DFT results

When LiLu₂Pt (Fm3̄m) is calculated with r2SCAN, the mass per unit volume is 11.40 g/cm3, the average distance from each atom to its closest neighbor is 2.967 angstrom, the unit cell dimension a is 6.852 angstrom and the mean bond length between the Lu site and its 8 nearest neighbours is 2.967 angstrom.
When wurtzite Si₀.₅Ge₀.₅ (starting prototype: wurtzite) is calculated with PBE, the mass per unit volume is 3.788 g/cm3, the average distance from each atom to its closest neighbor is 2.425 angstrom, the unit cell dimension a is 3.953 angstrom, the cell parameter along the c axis is 6.527 angstrom and the minimum distance from Si to any other atom is 2.425 angstrom.
We ran PBEsol on Fe₃AlB (Pm3̄m) and found that its mass per unit volume is 6.332 g/cm3, its average distance from each atom to its closest neighbor is 2.044 angstrom, its unit cell dimension a is 3.776 angstrom and its mean bond length between the B site and its 6 nearest neighbours is 1.888 angstrom.
When TaW (Cmmm) is calculated with PBE, the mass per unit volume is 17.79 g/cm3, the average distance from each atom to its closest neighbor is 2.789 angstrom, the unit cell dimension a is 3.240 angstrom, the lattice parameter b is 4.628 angstrom, the cell parameter along the c axis is 4.541 angstrom and the mean bond length between the Ta site and its 8 nearest neighbours is 2.807 angstrom.
We ran PBE on HfSn₂GeO₈ (Cm) and found that its mass per unit volume is 6.357 g/cm3, its average distance from each atom to its closest neighbor is 1.996 angstrom, its unit cell dimension a is 11.01 angstrom, its lattice parameter b is 3.975 angstrom, its cell parameter along the c axis is 7.872 angstrom and its β (conventional cell) is 110.7 °.
We ran PBE on Zr₂Mo₂Si₃Ge (Pm) and found that its mass per unit volume is 6.486 g/cm3, its average distance from each atom to its closest neighbor is 2.597 angstrom, its unit cell dimension a is 5.469 angstrom, its lattice parameter b is 3.159 angstrom, its cell parameter along the c axis is 7.871 angstrom and its β (conventional cell) is 90.10 °.
We ran PBEsol on VNiP (F4̄3m) and found that its mass per unit volume is 5.998 g/cm3, its average distance from each atom to its closest neighbor is 2.329 angstrom, its unit cell dimension a is 5.380 angstrom and its mean bond length between the P site and its 4 nearest neighbours is 2.329 angstrom.
We ran LDA on CaZrCo₅Ni₅ (Cmm2) and found that its mass per unit volume is 8.103 g/cm3, its average distance from each atom to its closest neighbor is 2.383 angstrom, its unit cell dimension a is 4.731 angstrom, its lattice parameter b is 8.124 angstrom, its cell parameter along the c axis is 7.671 angstrom and its mean bond length between the Zr site and its 18 nearest neighbours is 2.924 angstrom.
We ran PBEsol on CsCl-type VFe (ε_biax = -1.5% in the (001) plane) and found that its mass per unit volume is 7.824 g/cm3, its average distance from each atom to its closest neighbor is 2.452 angstrom, its shortest Fe–neighbor distance in the first coordination shell is 2.452 angstrom, its maximum distance from Fe to its first-shell neighbors is 2.452 angstrom and its ε⊥ (normal to the (001) plane) is 2.161 %.
When Al₅In₃P₂Bi₂Sb₄ (Cm) is calculated with PBEsol, the mass per unit volume is 5.135 g/cm3, the average distance from each atom to its closest neighbor is 2.573 angstrom, the unit cell dimension a is 14.37 angstrom, the lattice parameter b is 8.656 angstrom, the cell parameter along the c axis is 10.37 angstrom and the β (conventional cell) is 133.5 °.
When Hf4Si3Ge (P2/m) is calculated with PBEsol, the mass per unit volume is 10.47 g/cm3, the average distance from each atom to its closest neighbor is 2.707 angstrom, the unit cell dimension a is 4.694 angstrom, the lattice parameter b is 3.870 angstrom, the cell parameter along the c axis is 7.627 angstrom and the β (conventional cell) is 94.50 °.
When ordered Mg₀.₅Zn₀.₅O (R3̄m) is calculated with PBE, the mass per unit volume is 5.108 g/cm3 and the average distance from each atom to its closest neighbor is 2.134 angstrom.